Computed values

When gaseous GeF(hmds) (name: (bis(trimethylsilyl)amido)fluorogermanium) is calculated with binary-encounter-Bethe (BEB) theory on G0W0 levels//ωB97X-D3(BJ) (remark: not checked against measurements), the total ionisation cross section σ_ion for 10 eV electrons is 0.116 Å², the total ionisation cross section σ_ion for 12 eV electrons is 1.08 Å², the total ionisation cross section σ_ion for 15 eV electrons is 4.26 Å², the total ionisation cross section σ_ion for 20 eV electrons is 11.9 Å², the total ionisation cross section σ_ion for 30 eV electrons is 22.5 Å² and the total ionisation cross section σ_ion for 50 eV electrons is 30.7 Å².

When gaseous InH2(NHtBu) (name: (tert-butylamido)dihydridoindium) is calculated with binary-encounter-Bethe (BEB) theory on G0W0 levels//ωB97X-D3(BJ) (remark: not checked against measurements), the total ionisation cross section σ_ion for 10 eV electrons is 0.260 Å², the total ionisation cross section σ_ion for 12 eV electrons is 0.927 Å², the total ionisation cross section σ_ion for 15 eV electrons is 3.04 Å², the total ionisation cross section σ_ion for 20 eV electrons is 7.46 Å², the total ionisation cross section σ_ion for 30 eV electrons is 13.6 Å² and the total ionisation cross section σ_ion for 50 eV electrons is 18.7 Å².

We ran binary-encounter-Bethe (BEB) theory on G0W0 levels//ωB97X-D3(BJ) on gaseous AlMe2(NiPr2) (name: (diisopropylamido)dimethylaluminium) (remark: not checked against measurements) and found that its total ionisation cross section σ_ion for 10 eV electrons is 0.333 Å², its total ionisation cross section σ_ion for 12 eV electrons is 1.16 Å², its total ionisation cross section σ_ion for 15 eV electrons is 4.26 Å², its total ionisation cross section σ_ion for 20 eV electrons is 11.3 Å², its total ionisation cross section σ_ion for 30 eV electrons is 21.2 Å² and its total ionisation cross section σ_ion for 50 eV electrons is 28.8 Å².

We ran binary-encounter-Bethe (BEB) theory on G0W0 levels//ωB97X-D3(BJ) on gaseous Y(OH)(OEt)2 (name: diethoxo(hydroxo)yttrium) (remark: not checked against measurements) and found that its total ionisation cross section σ_ion for 10 eV electrons is 0.0680 Å², its total ionisation cross section σ_ion for 12 eV electrons is 1.04 Å², its total ionisation cross section σ_ion for 15 eV electrons is 3.31 Å², its total ionisation cross section σ_ion for 20 eV electrons is 8.16 Å², its total ionisation cross section σ_ion for 30 eV electrons is 15.0 Å² and its total ionisation cross section σ_ion for 50 eV electrons is 21.1 Å².

We ran binary-encounter-Bethe (BEB) theory on G0W0 levels//ωB97X-D3(BJ) on gaseous Ru(OH)3 (name: trihydroxoruthenium) (remark: not checked against measurements) and found that its total ionisation cross section σ_ion for 10 eV electrons is 0.207 Å², its total ionisation cross section σ_ion for 12 eV electrons is 0.729 Å², its total ionisation cross section σ_ion for 15 eV electrons is 2.11 Å², its total ionisation cross section σ_ion for 20 eV electrons is 4.63 Å², its total ionisation cross section σ_ion for 30 eV electrons is 8.15 Å² and its total ionisation cross section σ_ion for 50 eV electrons is 11.3 Å².

When gaseous Hf(tBu)Cl3 (name: (tert-butyl)trichlorohafnium) is calculated with binary-encounter-Bethe (BEB) theory on G0W0 levels//ωB97X-D3(BJ) (remark: not checked against measurements), the total ionisation cross section σ_ion for 10 eV electrons is 0.120 Å², the total ionisation cross section σ_ion for 12 eV electrons is 0.448 Å², the total ionisation cross section σ_ion for 15 eV electrons is 3.47 Å², the total ionisation cross section σ_ion for 20 eV electrons is 9.83 Å², the total ionisation cross section σ_ion for 30 eV electrons is 18.3 Å² and the total ionisation cross section σ_ion for 50 eV electrons is 24.9 Å².

We ran binary-encounter-Bethe (BEB) theory on Hartree-Fock orbitals with an ωB97M-V threshold on gaseous FeH(CO)4 (name: tetracarbonylhydridoiron) (remark: not checked against measurements; its ionization threshold is unsure) and found that its total ionisation cross section σ_ion for 10 eV electrons is 0.149 Å², its total ionisation cross section σ_ion for 12 eV electrons is 0.409 Å² and its total ionisation cross section σ_ion for 15 eV electrons is 0.977 Å².

When gaseous Zr(NMe2)3(OSiH3) (name: tris(dimethylamido)(siloxo)zirconium) is calculated with binary-encounter-Bethe (BEB) theory on G0W0 levels//ωB97X-D3(BJ) (remark: not checked against measurements), the total ionisation cross section σ_ion for 10 eV electrons is 0.896 Å², the total ionisation cross section σ_ion for 12 eV electrons is 2.42 Å², the total ionisation cross section σ_ion for 15 eV electrons is 6.10 Å², the total ionisation cross section σ_ion for 20 eV electrons is 14.4 Å², the total ionisation cross section σ_ion for 30 eV electrons is 26.0 Å² and the total ionisation cross section σ_ion for 50 eV electrons is 35.3 Å².

When gaseous SnOI (name: iodooxotin) is calculated with binary-encounter-Bethe (BEB) theory on G0W0 levels//ωB97X-D3(BJ) (remark: not checked against measurements), the total ionisation cross section σ_ion for 10 eV electrons is 0.0692 Å², the total ionisation cross section σ_ion for 12 eV electrons is 1.20 Å², the total ionisation cross section σ_ion for 15 eV electrons is 3.20 Å², the total ionisation cross section σ_ion for 20 eV electrons is 5.96 Å², the total ionisation cross section σ_ion for 30 eV electrons is 9.14 Å² and the total ionisation cross section σ_ion for 50 eV electrons is 11.0 Å².

We ran binary-encounter-Bethe (BEB) theory on G0W0 levels//ωB97X-D3(BJ) on gaseous BBrI (name: bromoiodoboron) (remark: not checked against measurements) and found that its total ionisation cross section σ_ion for 10 eV electrons is 0.202 Å², its total ionisation cross section σ_ion for 12 eV electrons is 0.983 Å², its total ionisation cross section σ_ion for 15 eV electrons is 3.04 Å², its total ionisation cross section σ_ion for 20 eV electrons is 6.04 Å², its total ionisation cross section σ_ion for 30 eV electrons is 9.51 Å² and its total ionisation cross section σ_ion for 50 eV electrons is 11.6 Å².

When gaseous AsH2(SiMe3) (name: (trimethylsilyl)arsine) is calculated with binary-encounter-Bethe (BEB) theory on G0W0 levels//ωB97X-D3(BJ) (remark: not checked against measurements), the total ionisation cross section σ_ion for 10 eV electrons is 0.227 Å², the total ionisation cross section σ_ion for 12 eV electrons is 1.09 Å², the total ionisation cross section σ_ion for 15 eV electrons is 3.32 Å², the total ionisation cross section σ_ion for 20 eV electrons is 7.93 Å², the total ionisation cross section σ_ion for 30 eV electrons is 14.0 Å² and the total ionisation cross section σ_ion for 50 eV electrons is 18.0 Å².

We ran binary-encounter-Bethe (BEB) theory on Hartree-Fock orbitals with an ωB97M-V threshold on gaseous MoH(CO)5 (name: pentacarbonylhydridomolybdenum) (remark: not checked against measurements; its ionization threshold is unsure) and found that its total ionisation cross section σ_ion for 10 eV electrons is 0.388 Å².